Relaxed structures from a DFT study of interstitial Au in MgZn7Se8 (F-43m)

They can include metastable forms and reference structures, such as a clean host or a free molecule. Learned potentials proposed many of the starting structures, and made any amorphous part.

A periodic cell (AuMg4Se32Zn28, charge +1), relaxed in r2SCAN:
65
Lattice="0 11.4043 0 -11.4043 0 0 0 0 11.4043" pbc="T T T"
Mg -0.035 0.047 0.033
Zn -8.531 2.851 0.001
Mg -5.732 5.744 0.013
Se -4.473 1.371 1.37
Se -1.369 4.452 1.375
Se -9.966 7.138 1.41
Se -7.136 9.967 1.414
Se -9.919 1.469 1.465
Se -7.17 4.265 1.451
Se -4.256 7.18 1.457
Se -1.459 9.918 1.452
Au -2.165 2.128 2.153
Zn -8.533 0.001 2.844
Zn -8.544 5.725 2.835
Zn -5.731 8.535 2.842
Zn -0.001 8.527 2.847
Zn -5.758 2.873 2.868
Zn -2.865 5.75 2.858
Zn -2.942 11.19 2.889
Zn -11.227 2.884 2.954
Se -4.252 4.259 4.248
Se -9.928 9.932 4.238
Se -7.179 1.462 4.252
Se -9.903 4.315 4.308
Se -7.117 7.113 4.276
Se -1.462 7.177 4.252
Se -4.32 9.898 4.316
Se -1.375 1.377 4.463
Mg -5.735 0.032 5.732
Zn -8.541 2.848 5.724
Zn -5.681 5.678 5.678
Mg -0.014 5.745 5.731
Zn -8.525 8.528 5.71
Zn -2.843 8.536 5.725
Zn -2.866 2.877 5.753
Zn -11.262 11.262 5.765
Se -9.963 1.422 7.129
Se -7.114 4.283 7.114
Se -4.279 7.115 7.111
Se -1.418 9.968 7.131
Se -4.253 1.466 7.172
Se -1.453 4.267 7.169
Se -9.939 7.18 7.174
Se -7.17 9.949 7.167
Zn -2.849 0.002 8.526
Zn -5.726 2.845 8.539
Zn 0.001 2.851 8.524
Zn -8.529 5.715 8.528
Zn -2.842 5.725 8.539
Zn -5.715 8.527 8.52
Zn -11.388 8.571 8.567
Zn -8.569 11.387 8.564
Se -1.463 1.468 9.911
Se -9.929 4.248 9.927
Se -4.308 4.312 9.902
Se -7.175 7.18 9.938
Se -4.241 9.931 9.921
Se -7.135 1.423 9.96
Se -1.414 7.136 9.96
Se -9.98 9.983 9.975
Zn -2.92 2.909 11.219
Zn -11.274 5.756 11.271
Zn -5.773 11.258 11.252
Zn -2.849 8.525 11.397
Zn -8.572 8.571 11.383

A periodic cell (AuMg4Se32Zn28, charge -1), relaxed in r2SCAN:
65
Lattice="0 11.4043 0 -11.4043 0 0 0 0 11.4043" pbc="T T T"
Mg -0.236 0.218 0.231
Se -4.577 1.405 1.326
Se -1.401 4.538 1.403
Se -9.922 7.13 1.427
Se -1.42 9.687 1.412
Se -7.148 9.918 1.425
Se -9.75 1.447 1.48
Se -7.171 4.287 1.455
Se -4.296 7.163 1.467
Au -1.756 1.852 1.762
Zn -2.784 11.261 2.731
Zn -5.762 2.849 2.834
Zn -8.52 5.734 2.851
Zn -2.872 5.749 2.862
Zn -11.366 8.466 2.885
Zn -5.703 8.563 2.863
Zn -8.482 11.363 2.885
Zn -11.211 2.807 2.954
Se -4.226 9.98 4.217
Se -7.159 1.466 4.284
Se -4.265 4.247 4.261
Se -9.89 4.301 4.295
Se -7.109 7.141 4.297
Se -1.473 7.16 4.288
Se -9.963 9.958 4.292
Se -1.33 1.408 4.566
Zn -8.528 2.854 5.735
Mg -11.401 5.736 5.734
Zn -5.68 5.678 5.677
Zn -8.546 8.547 5.727
Zn -2.865 8.566 5.69
Mg -5.705 11.4 5.703
Zn -2.832 2.853 5.755
Zn -11.341 11.347 5.83
Se -7.129 4.316 7.129
Se -4.296 7.141 7.102
Se -1.43 9.917 7.141
Se -9.92 1.435 7.153
Se -4.284 1.468 7.153
Se -1.458 4.29 7.17
Se -9.947 7.196 7.197
Se -7.18 9.96 7.175
Zn -11.386 2.866 8.506
Zn -5.734 2.853 8.527
Zn -2.855 5.733 8.52
Zn -5.728 8.547 8.538
Zn -2.888 11.362 8.478
Zn -8.571 5.715 8.565
Zn -11.378 8.603 8.619
Zn -8.605 11.375 8.599
Se -1.482 1.445 9.744
Se -7.157 1.432 9.914
Se -4.293 4.295 9.894
Se -1.427 7.128 9.917
Se -7.2 7.196 9.94
Se -9.976 4.279 9.975
Se -4.295 9.956 9.958
Se -10.058 10.066 10.055
Zn -2.945 2.803 11.216
Zn -5.836 11.344 11.335
Zn -8.507 2.863 11.382
Mg -5.738 5.734 11.396
Zn -11.364 5.785 11.364
Zn -2.886 8.461 11.36
Zn -8.623 8.6 11.375

A periodic cell (AuMg4Se32Zn28, net moment 1 μB), relaxed in r2SCAN:
65
Lattice="0 11.4043 0 -11.4043 0 0 0 0 11.4043" pbc="T T T"
Mg -5.736 5.741 0.004
Mg -0.13 0.137 0.126
Se -4.514 1.381 1.357
Se -1.389 4.506 1.385
Se -9.949 7.132 1.414
Se -1.453 9.816 1.448
Se -7.143 9.94 1.421
Se -9.824 1.466 1.472
Se -7.17 4.272 1.458
Se -4.272 7.176 1.462
Au -1.872 1.917 1.873
Zn -8.532 5.733 2.841
Zn -11.213 2.861 2.947
Zn -5.747 2.865 2.856
Zn -2.872 5.749 2.862
Zn -11.378 8.506 2.864
Zn -5.729 8.539 2.851
Zn -2.872 11.239 2.859
Zn -8.509 11.375 2.866
Se -7.169 1.467 4.263
Se -9.894 4.307 4.301
Se -4.258 4.258 4.255
Se -7.117 7.122 4.29
Se -1.468 7.175 4.265
Se -9.945 9.946 4.274
Se -4.279 9.922 4.276
Se -1.363 1.381 4.513
Mg -5.726 0.011 5.722
Zn -8.534 2.847 5.732
Zn -2.859 2.866 5.747
Zn -5.683 5.678 5.678
Mg -0.01 5.742 5.73
Zn -8.536 8.533 5.722
Zn -2.854 8.537 5.726
Zn -11.311 11.305 5.795
Se -9.943 1.425 7.139
Se -7.119 4.296 7.117
Se -4.297 7.123 7.113
Se -1.427 9.941 7.138
Se -4.267 1.466 7.166
Se -1.461 4.273 7.167
Se -9.949 7.192 7.188
Se -7.182 9.952 7.178
Zn -5.733 2.848 8.531
Zn -11.386 2.863 8.511
Zn -8.54 5.721 8.533
Zn -2.849 5.733 8.526
Zn -5.725 8.537 8.534
Zn -2.871 11.376 8.507
Zn -11.39 8.591 8.595
Zn -8.589 11.384 8.585
Se -1.476 1.466 9.821
Se -7.143 1.426 9.936
Se -9.944 4.27 9.942
Se -4.303 4.307 9.892
Se -1.422 7.134 9.941
Se -7.192 7.191 9.942
Se -4.277 9.948 9.944
Se -10.025 10.03 10.02
Zn -2.937 2.873 11.215
Zn -11.324 5.757 11.314
Zn -5.801 11.308 11.307
Zn -8.512 2.863 11.382
Zn -2.868 8.505 11.375
Zn -8.601 8.59 11.384

A periodic cell (AuMg4Se32Zn28, charge +1), relaxed in r2SCAN:
65
Lattice="0 11.4043 0 -11.4043 0 0 0 0 11.4043" pbc="T T T"
Zn -0.006 5.799 0.031
Zn -8.516 8.546 0.012
Mg -11.394 11.364 0.018
Zn -2.972 3.038 0.141
Se -4.265 1.427 1.403
Se -9.961 1.458 1.438
Se -7.163 4.231 1.417
Se -1.403 4.333 1.439
Se -9.949 7.147 1.415
Se -4.255 7.16 1.439
Se -1.468 9.924 1.44
Se -7.11 10.002 1.395
Zn -8.549 0.003 2.819
Zn -2.824 0.002 2.826
Zn -11.398 2.851 2.836
Zn -5.69 2.86 2.808
Zn -8.525 5.705 2.813
Zn -0.019 8.516 2.805
Zn -5.694 8.57 2.821
Zn -2.875 5.732 2.856
Se -7.137 1.478 4.178
Se -9.948 4.278 4.198
Se -4.276 4.272 4.245
Se -7.103 7.122 4.23
Se -1.475 7.178 4.222
Se -9.946 9.893 4.164
Se -4.236 9.969 4.2
Se -1.41 1.431 4.259
Zn -11.387 11.298 5.547
Zn -8.441 3.012 5.586
Mg -5.717 0 5.657
Zn -2.89 2.814 5.662
Mg -11.388 5.746 5.657
Zn -5.682 5.715 5.662
Zn -8.531 8.53 5.657
Zn -2.87 8.57 5.66
Se -9.586 1.147 6.712
Se -4.27 1.462 7.131
Se -7.101 4.326 7.12
Se -1.554 4.344 7.075
Se -4.273 7.145 7.079
Se -9.945 7.181 7.132
Se -7.074 9.851 7.112
Se -1.43 9.987 7.085
Zn -5.719 2.846 8.529
Zn -8.542 5.759 8.516
Zn -2.894 5.788 8.538
Zn -5.671 8.507 8.54
Zn -0.018 8.544 8.521
Zn -8.399 11.287 8.534
Zn -2.935 11.364 8.496
Au -11.104 1.068 8.567
Zn -0.33 3.418 8.834
Se -4.254 4.272 9.902
Se -7.156 7.171 9.931
Se -9.925 9.916 9.919
Se -7.133 1.429 9.951
Se -9.945 4.392 10.033
Se -1.44 7.156 9.968
Se -4.298 9.964 9.96
Se -1.638 1.414 10.072
Zn -5.699 0.011 11.373
Zn -8.569 2.821 11.398
Mg -5.716 5.711 11.386
Zn -2.884 8.562 11.401

A periodic cell (AuMg4Se32Zn28, charge +1), relaxed in r2SCAN with forces of up to 0.17 eV/Å left:
65
Lattice="0 11.4043 0 -11.4043 0 0 0 0 11.4043" pbc="T T T"
Mg -11.391 0.025 0.015
Zn -8.574 2.828 0.021
Zn -2.842 2.876 0.032
Zn -0.027 5.688 0.028
Se -4.137 7.087 1.346
Se -7.237 10.106 1.296
Se -4.292 1.45 1.423
Se -7.15 4.226 1.446
Se -10.005 7.143 1.427
Se -1.444 9.933 1.44
Se -9.953 1.464 1.502
Se -1.438 4.29 1.473
Zn -5.692 8.611 2.142
Zn -2.75 0.101 2.725
Zn -8.649 5.605 2.737
Zn -8.595 0.028 2.937
Zn -5.723 2.847 2.881
Zn -0.014 2.855 2.88
Zn -2.848 5.674 2.942
Zn -0.019 8.556 2.883
Se -1.415 1.436 4.296
Se -7.159 1.457 4.275
Se -9.953 4.224 4.261
Se -4.3 4.263 4.309
Se -1.467 7.169 4.275
Se -9.992 9.965 4.31
Se -7.405 6.85 4.521
Au -5.647 8.492 4.549
Se -3.938 10.21 4.474
Zn -8.562 2.84 5.737
Zn -2.863 2.832 5.728
Mg -0.002 5.692 5.716
Zn -0.014 11.396 5.735
Mg -5.716 0.057 5.79
Zn -5.707 5.584 5.823
Zn -8.676 8.536 5.82
Zn -2.738 8.53 5.845
Se -10.003 1.436 7.139
Se -4.234 1.487 7.224
Se -7.158 4.219 7.22
Se -1.462 4.23 7.161
Se -4.277 7.114 7.178
Se -7.192 9.94 7.187
Se -1.37 9.994 7.23
Se -10.007 7.12 7.255
Zn -8.584 0.025 8.563
Zn -2.838 0.028 8.587
Zn -5.693 2.841 8.602
Zn -0.023 2.853 8.58
Zn -8.585 5.668 8.607
Zn -2.828 5.664 8.579
Zn -11.393 8.546 8.627
Zn -5.729 8.553 8.584
Se -7.148 1.441 9.976
Se -1.463 1.478 9.988
Se -4.225 4.231 9.957
Se -10.005 4.258 10.025
Se -1.417 7.107 9.982
Se -7.179 7.157 9.961
Se -9.952 9.971 9.956
Se -4.28 9.987 9.97
Zn -5.675 0.062 11.337
Zn -2.804 8.582 11.326
Mg -5.715 5.667 11.362
Zn -8.613 8.531 11.361

A periodic cell (AuMg4Se32Zn28, net moment 1 μB), relaxed in r2SCAN:
65
Lattice="0 11.4043 0 -11.4043 0 0 0 0 11.4043" pbc="T T T"
Zn -5.751 0.039 0.007
Zn -2.864 2.896 0.015
Zn -11.371 5.66 0.009
Zn -2.893 8.543 0.029
Zn -8.51 8.558 0.013
Mg -11.317 0.101 0.066
Se -4.279 1.443 1.416
Se -1.408 4.28 1.439
Se -9.973 7.146 1.407
Se -7.127 10.005 1.44
Se -9.877 1.526 1.504
Se -7.135 4.283 1.451
Se -4.231 7.163 1.473
Se -1.431 9.994 1.57
Zn -5.69 2.879 2.834
Zn -8.543 5.73 2.828
Zn -5.708 8.578 2.834
Zn -8.514 0.026 2.879
Zn -2.872 0.041 2.884
Zn -11.387 2.885 2.873
Zn -2.822 5.694 2.855
Zn -11.37 8.561 2.878
Se -7.125 1.494 4.247
Se -9.915 4.276 4.234
Se -7.11 7.143 4.249
Se -1.447 7.16 4.224
Se -4.269 9.962 4.222
Se -1.414 1.466 4.26
Se -4.266 4.294 4.265
Se -9.938 10 4.262
Zn -11.376 0.034 5.646
Zn -2.888 8.536 5.631
Mg -5.679 0.024 5.7
Zn -8.536 2.876 5.688
Zn -2.835 2.872 5.677
Mg -11.395 5.714 5.679
Zn -5.689 5.725 5.68
Zn -8.522 8.576 5.661
Se -1.42 9.975 6.953
Se -9.966 1.451 7.1
Se -7.098 4.29 7.102
Se -1.446 4.255 7.118
Se -9.878 7.14 7.115
Se -4.279 7.142 7.112
Se -7.158 9.966 7.119
Se -4.213 1.482 7.151
Zn -11.352 8.461 8.444
Zn -8.514 0.042 8.515
Zn -2.861 0.023 8.541
Zn -11.379 2.899 8.523
Zn -5.691 2.865 8.533
Zn -2.885 5.652 8.501
Zn -5.752 8.548 8.517
Zn -8.521 5.676 8.551
Se -4.261 4.249 9.934
Se -1.422 6.969 9.949
Se -7.164 7.155 9.929
Se -9.82 9.973 9.937
Se -7.122 1.474 9.959
Se -1.43 1.591 9.959
Se -9.94 4.28 9.969
Au -1.332 9.921 9.972
Se -4.422 9.992 9.968
Zn -8.516 2.888 11.399
Mg -5.686 5.73 11.385

A periodic cell (AuMg4Se32Zn28, net moment 1 μB), relaxed in r2SCAN:
65
Lattice="0 11.4043 0 -11.4043 0 0 0 0 11.4043" pbc="T T T"
Zn -5.677 0.053 0.006
Zn -2.796 2.811 0.028
Zn -0.044 5.688 -0.001
Zn -8.379 8.393 0.177
Se -4.239 1.432 1.449
Se -7.149 4.089 1.416
Se -4.092 7.173 1.428
Se -9.976 1.474 1.47
Se -1.417 4.261 1.452
Se -10.119 7.135 1.455
Se -1.455 9.986 1.462
Se -7.108 10.124 1.471
Au -6.785 6.789 1.874
Zn -2.816 0.03 2.86
Zn -8.585 0.065 2.887
Zn -5.681 2.823 2.883
Zn -0.028 2.828 2.873
Zn -8.744 5.671 2.92
Zn -2.822 5.691 2.884
Zn -0.061 8.594 2.887
Zn -5.667 8.744 2.962
Se -1.43 1.439 4.318
Se -7.151 1.463 4.285
Se -9.961 4.182 4.308
Se -4.286 4.297 4.292
Se -1.451 7.16 4.28
Se -9.998 10.011 4.289
Se -4.156 9.984 4.313
Se -7.151 7.194 4.552
Mg -5.686 0.01 5.729
Zn 0.001 0.019 5.738
Zn -2.854 2.881 5.722
Mg -11.393 5.713 5.727
Zn -8.524 2.816 5.773
Zn -5.671 5.699 5.785
Zn -2.808 8.53 5.768
Zn -8.629 8.657 5.818
Se -9.961 1.402 7.18
Se -4.205 1.452 7.166
Se -1.427 4.233 7.169
Se -7.106 4.253 7.162
Se -4.239 7.135 7.17
Se -9.977 7.181 7.197
Se -7.151 9.997 7.201
Se -1.39 9.981 7.168
Zn -8.558 5.707 8.526
Zn -2.81 5.701 8.543
Zn -5.683 8.585 8.544
Zn -2.819 0.006 8.573
Zn -11.388 2.842 8.578
Zn -5.677 2.816 8.553
Zn -11.368 8.583 8.63
Zn -8.564 11.368 8.635
Se -4.145 4.167 9.903
Se -7.11 7.128 9.866
Se -7.117 1.431 9.971
Se -1.41 1.431 9.967
Se -9.982 4.298 9.977
Se -1.418 7.132 9.97
Se -4.27 10.013 9.983
Se -9.84 9.849 10.053
Mg -5.608 5.615 11.288
Zn -8.605 2.804 11.358
Zn -2.8 8.613 11.361
Mg -11.342 11.358 11.398

A periodic cell (AuMg4Se32Zn28, charge -1), relaxed in r2SCAN:
65
Lattice="0 11.4043 0 -11.4043 0 0 0 0 11.4043" pbc="T T T"
Se -7.334 10.186 1.05
Se -10.063 1.598 1.322
Se -1.443 4.293 1.349
Se -4.257 1.387 1.409
Se -7.139 4.201 1.379
Se -9.944 7.109 1.417
Se -4.196 7.141 1.388
Se -1.418 9.933 1.386
Zn -8.718 0.223 2.75
Zn -5.683 2.85 2.817
Zn -0.057 2.909 2.818
Zn -8.518 5.602 2.811
Zn -2.834 5.671 2.815
Zn -0.009 8.547 2.82
Zn -2.758 11.391 2.807
Zn -5.367 8.29 3.135
Au -7.321 9.693 3.618
Se -1.421 1.466 4.239
Se -7.216 1.595 4.201
Se -9.974 4.232 4.21
Se -4.195 4.209 4.233
Se -1.424 7.1 4.203
Se -10.167 10.081 4.225
Se -7.005 6.753 4.297
Se -3.957 9.912 4.288
Mg -5.919 11.128 5.427
Zn -8.299 8.676 5.647
Zn -0.076 0.039 5.71
Zn -2.879 2.767 5.708
Zn -8.58 2.891 5.711
Mg -11.361 5.705 5.696
Zn -5.6 5.502 5.757
Zn -2.726 8.471 5.75
Se -4.359 1.331 6.993
Se -9.848 7.235 7.025
Se -9.986 1.426 7.119
Se -1.46 4.22 7.11
Se -4.249 7.088 7.127
Se -1.421 9.977 7.146
Se -7.135 4.24 7.159
Se -7.1 9.979 7.363
Zn -2.932 0.01 8.457
Zn -5.667 2.78 8.451
Zn -0.017 2.844 8.521
Zn -8.563 5.74 8.479
Zn -2.824 5.665 8.537
Zn -11.374 8.518 8.453
Zn -8.574 0.022 8.603
Zn -5.658 8.512 8.605
Se -7.112 1.49 9.912
Se -1.512 1.452 9.865
Se -4.235 4.194 9.883
Se -9.988 4.311 9.899
Se -7.164 7.117 9.93
Se -1.384 7.111 9.919
Se -10.02 9.923 9.864
Se -4.226 9.969 9.965
Zn -5.673 0.037 11.304
Mg -0.022 0.007 11.313
Zn -8.544 2.889 11.3
Zn -8.611 8.53 11.299
Zn -2.787 8.557 11.346
Zn -2.866 2.819 11.373
Zn -11.374 5.712 11.378
Mg -5.685 5.665 11.355

A periodic cell (AuMg4Se32Zn28, charge -1), relaxed in r2SCAN with forces of up to 0.14 eV/Å left:
65
Lattice="0 11.4043 0 -11.4043 0 0 0 0 11.4043" pbc="T T T"
Zn -5.713 0.012 0.029
Zn -11.396 5.694 0.031
Mg -5.725 5.684 0.131
Se -7.393 4.016 1.155
Se -4.087 7.329 1.315
Se -4.288 1.463 1.432
Se -1.444 4.283 1.431
Se -9.941 7.116 1.432
Se -7.127 9.965 1.427
Se -10.004 1.406 1.469
Se -1.423 9.982 1.485
Zn -5.718 3.008 2.808
Zn -8.39 5.683 2.807
Zn -8.525 0.019 2.853
Zn -2.877 0.018 2.854
Zn -11.395 2.88 2.858
Au -5.755 5.632 2.908
Zn -2.953 5.679 2.872
Zn -11.388 8.526 2.852
Zn -5.73 8.462 2.87
Se -7.131 1.507 4.207
Se -9.901 4.276 4.204
Se -1.473 7.156 4.227
Se -4.251 9.936 4.227
Se -1.379 1.394 4.271
Se -10.006 10.024 4.263
Se -4.023 4.075 4.492
Se -7.32 7.371 4.486
Zn -5.684 5.706 5.591
Mg -5.697 0.024 5.67
Zn -8.543 2.867 5.672
Mg -11.384 5.707 5.669
Zn -2.849 8.56 5.694
Zn -11.399 11.401 5.699
Zn -2.665 2.697 5.883
Zn -8.701 8.739 5.873
Se -9.969 1.437 7.103
Se -7.108 4.296 7.089
Se -4.277 7.127 7.103
Se -1.423 9.982 7.133
Se -4.252 1.425 7.211
Se -1.402 4.275 7.204
Se -9.977 7.155 7.204
Se -7.127 10 7.199
Zn 0 2.842 8.536
Zn -8.562 11.401 8.528
Zn -5.718 2.879 8.554
Zn -8.524 5.688 8.551
Zn -2.88 5.7 8.552
Zn -5.707 8.522 8.551
Zn -0.026 8.537 8.567
Zn -2.865 11.379 8.572
Se -7.126 1.371 9.918
Se -1.466 1.46 9.933
Se -10.033 4.285 9.92
Se -9.951 9.943 9.926
Se -4.27 4.27 9.959
Se -7.141 7.139 9.961
Se -1.41 7.11 9.969
Se -4.299 9.997 9.966
Zn -8.749 2.659 11.202
Zn -2.724 8.686 11.297
Zn -2.866 2.862 11.391
Zn -8.554 8.547 11.387
Mg -0.013 11.394 11.383

A periodic cell (AuMg4Se32Zn28, charge +1), relaxed in r2SCAN:
65
Lattice="0 11.4043 0 -11.4043 0 0 0 0 11.4043" pbc="T T T"
Zn -0.01 5.733 0.033
Zn -8.562 8.529 0.007
Zn -2.863 8.527 0.019
Mg -0.019 11.374 0.014
Zn -2.751 2.821 0.071
Zn -8.664 2.854 0.108
Zn -5.579 11.305 0.102
Se -4.247 1.437 1.44
Se -7.176 4.23 1.447
Se -9.972 7.133 1.437
Se -4.279 7.147 1.438
Se -7.139 9.959 1.431
Se -10.02 1.431 1.508
Se -1.407 4.301 1.45
Se -1.49 9.931 1.464
Zn -5.727 2.844 2.838
Zn -8.553 5.701 2.839
Zn -2.87 5.722 2.827
Zn -5.722 8.536 2.835
Zn -0.025 8.543 2.839
Zn -8.575 11.387 2.843
Zn -0.034 2.849 2.853
Zn -2.859 11.377 2.875
Se -7.187 1.467 4.225
Se -10.003 4.271 4.179
Se -4.265 4.266 4.247
Se -1.493 7.172 4.223
Se -4.284 9.94 4.233
Se -1.403 1.4 4.251
Se -7.134 7.134 4.258
Se -9.98 9.956 4.252
Zn -8.657 2.847 5.593
Zn -2.758 2.885 5.614
Zn -5.588 5.792 5.615
Mg -0.009 5.733 5.664
Zn -8.557 8.555 5.686
Zn -2.869 8.569 5.673
Zn -11.397 11.372 5.672
Mg -5.763 11.395 5.682
Se -7.346 4.545 6.86
Se -4.051 1.326 7.018
Se -9.991 1.41 7.107
Se -1.439 4.255 7.137
Se -4.252 7.144 7.135
Se -10.007 7.221 7.126
Se -1.412 9.958 7.091
Se -7.179 9.941 7.168
Zn -4.883 2.821 8.541
Zn -0.013 2.84 8.532
Zn -2.748 5.774 8.52
Zn -5.726 8.542 8.546
Zn -0.034 8.559 8.539
Au -7.3 2.916 8.637
Zn -8.672 5.807 8.56
Zn -8.659 11.293 8.551
Zn -2.763 11.318 8.584
Se -1.444 1.45 9.942
Se -7.181 7.155 9.926
Se -10.017 4.284 9.985
Se -4.052 4.354 10.045
Se -1.4 7.157 9.993
Se -10.007 9.879 9.972
Se -4.263 9.953 9.962
Se -7.358 1.138 10.264
Mg -5.751 5.693 11.388

A periodic cell (AuMg4Se32Zn28, charge +1), relaxed in r2SCAN with forces of up to 0.20 eV/Å left:
65
Lattice="0 11.4043 0 -11.4043 0 0 0 0 11.4043" pbc="T T T"
Zn -5.683 0.023 0.015
Mg -0.055 0.032 0.026
Zn -8.549 2.818 0.027
Zn -2.869 2.868 0.008
Mg -5.723 5.698 0.028
Zn -11.238 5.573 0.098
Zn -8.494 8.531 0.067
Zn -2.918 8.581 0.087
Se -4.274 1.45 1.432
Se -1.431 4.285 1.431
Se -7.116 10.009 1.423
Se -9.975 1.474 1.473
Se -7.191 4.243 1.469
Se -9.963 7.143 1.453
Se -4.287 7.159 1.49
Se -1.477 9.958 1.476
Zn -8.553 0.024 2.827
Zn -5.728 2.856 2.841
Zn -2.858 5.72 2.845
Zn -5.745 8.558 2.83
Zn -2.866 0.027 2.859
Zn -0.013 2.88 2.865
Zn -8.565 5.683 2.879
Zn -0.028 8.562 2.853
Se -7.191 1.482 4.23
Se -4.271 4.276 4.246
Se -1.478 7.178 4.244
Se -9.946 9.965 4.243
Se -4.328 9.984 4.177
Se -1.425 1.452 4.264
Se -9.978 4.269 4.268
Se -7.123 7.123 4.258
Zn -11.274 0.076 5.595
Zn -5.732 5.655 5.645
Zn -2.969 8.566 5.568
Mg -5.724 0.038 5.688
Zn -8.572 2.87 5.689
Zn -2.873 2.856 5.688
Mg -0.037 5.731 5.728
Zn -8.486 8.584 5.668
Se -1.639 10.276 6.844
Se -9.969 1.445 7.134
Se -4.308 1.527 7.145
Se -7.122 4.269 7.108
Se -9.814 7.109 7.117
Se -4.341 7.126 7.114
Se -1.482 4.243 7.161
Se -7.152 9.966 7.162
Au -1.8 8.261 8.182
Zn -8.505 0.047 8.532
Zn -0.032 2.844 8.549
Zn -2.944 5.598 8.547
Zn -2.945 0.104 8.555
Zn -5.744 2.863 8.562
Zn -8.477 5.657 8.578
Zn -5.728 8.578 8.575
Zn -10.855 8.453 8.742
Se -1.486 1.475 9.943
Se -7.116 1.432 9.993
Se -9.939 4.236 9.953
Se -4.307 4.216 9.971
Se -7.155 7.169 9.96
Se -4.276 9.995 9.982
Se -9.832 10.045 10.06
Se -1.561 6.905 10.226

A periodic cell (AuMg8Se64Zn56, charge +1), relaxed in r2SCAN:
129
Lattice="-11.4043 0 11.4043 0 11.4043 11.4043 -11.4043 11.4043 0" pbc="T T T"
Mg -0.006 0.003 0.009
Zn -2.85 2.853 0.008
Zn -0.008 2.86 2.859
Zn -2.837 5.685 2.909
Zn -8.594 11.446 2.909
Se -4.297 4.269 4.279
Se -9.983 9.961 4.277
Se -12.835 12.827 4.268
Se -7.401 6.85 4.503
Au -5.668 8.524 4.474
Zn -11.413 11.409 5.696
Zn -14.252 14.25 5.698
Zn -5.699 5.585 5.808
Zn -8.681 8.546 5.799
Zn -2.729 8.531 5.82
Mg -5.714 11.473 5.775
Se -12.832 9.978 7.118
Se -9.977 12.828 7.113
Se -15.649 12.863 7.149
Se -12.864 15.65 7.146
Se -7.156 4.218 7.198
Se -10.014 7.128 7.231
Se -4.274 7.117 7.159
Se -7.177 9.934 7.165
Zn -14.235 11.428 8.524
Zn -11.403 14.259 8.533
Zn -8.566 5.695 8.592
Zn -11.425 8.579 8.57
Zn -5.714 8.561 8.582
Zn -8.564 11.419 8.557
Zn -2.851 11.421 8.58
Zn -17.084 14.239 8.568
Zn -5.712 14.27 8.561
Zn -14.232 17.085 8.576
Zn -11.381 19.939 8.57
Se -12.816 7.109 9.947
Se -9.937 9.946 9.939
Se -15.68 9.991 9.937
Se -18.558 12.857 9.95
Se -12.853 12.867 9.935
Se -9.997 4.267 10
Se -7.165 7.159 9.955
Se -4.277 9.98 9.982
Se -7.127 12.827 9.972
Se -15.648 15.649 9.95
Se -9.978 15.678 9.963
Se -12.83 18.534 9.98
Zn -14.199 8.585 11.286
Zn -17.083 11.481 11.297
Zn -8.564 2.859 11.417
Zn -11.41 5.706 11.416
Zn -8.554 8.558 11.407
Zn -2.857 8.553 11.406
Mg -11.381 11.418 11.379
Zn -5.708 11.403 11.405
Zn -8.569 14.239 11.378
Zn -14.235 14.275 11.382
Mg -17.106 17.107 11.408
Zn -11.419 17.092 11.382
Se -18.664 10.116 12.65
Se -15.54 7.07 12.695
Se -12.844 4.285 12.848
Se -9.98 7.129 12.828
Se -12.846 9.929 12.815
Se -7.13 9.976 12.829
Se -15.693 12.85 12.792
Se -4.28 12.83 12.826
Se -7.149 15.63 12.824
Se -12.828 15.682 12.827
Se -9.994 18.545 12.795
Se -21.359 12.865 12.874
Se -9.942 12.864 12.858
Se -18.566 15.647 12.86
Se -15.648 18.564 12.86
Se -12.866 21.347 12.86
Zn -17.078 8.635 13.453
Zn -14.157 11.502 14.105
Zn -8.638 17.02 14.115
Zn -11.391 8.56 14.247
Zn -8.552 11.404 14.247
Zn -5.714 14.237 14.246
Zn -11.399 14.259 14.238
Zn -14.257 17.112 14.249
Zn -11.424 19.957 14.25
Zn -8.551 5.707 14.252
Zn -5.702 8.555 14.251
Zn -2.857 11.402 14.25
Zn -17.107 14.274 14.251
Se -18.548 12.861 15.646
Se -7.165 12.862 15.643
Se -21.343 15.647 15.641
Se -9.951 15.639 15.634
Se -12.861 18.562 15.642
Se -15.647 21.348 15.641
Se -12.859 7.175 15.652
Se -9.981 9.98 15.672
Se -12.816 12.84 15.664
Se -15.678 15.678 15.672
Se -18.534 18.533 15.673
Se -15.342 10.211 15.872
Zn -8.556 8.553 17.095
Zn -11.397 11.405 17.1
Mg -5.699 11.403 17.095
Zn -19.957 14.261 17.1
Zn -14.262 14.254 17.099
Zn -8.552 14.25 17.099
Mg -22.798 17.101 17.101
Zn -17.11 17.108 17.094
Mg -11.411 17.1 17.096
Zn -14.256 19.96 17.094
Se -9.986 12.838 18.52
Se -12.86 15.635 18.549
Se -18.531 15.679 18.524
Se -15.68 18.53 18.516
Se -18.57 21.353 18.547
Se -12.772 10.002 18.603
Se -15.635 12.898 18.608
Se -21.349 18.565 18.556
Zn -8.554 11.412 19.925
Zn -19.966 17.097 19.933
Zn -14.254 17.101 19.923
Zn -17.11 19.961 19.918
Zn -11.409 14.257 19.958
Se -15.623 15.633 21.326
Se -18.567 18.569 21.321
Se -21.367 21.378 21.323
Se -12.857 12.874 21.366
Mg -17.128 17.056 22.718
Zn -20.023 19.935 22.709
